DFT results

crystal  symmetry  system  method  remark  result
ScCuTe2  P3m1  (11-20) surface, 8.5 Å film  RPBE  -  EA 3.7 eV
ordered Mg0.75Zn0.25O  Pm-3m  lithium-on-zinc substitution, 1/4 substitution  LAK  doubtful: it includes the strain energy of another functional's geometry  energy of substitution 0.0 eV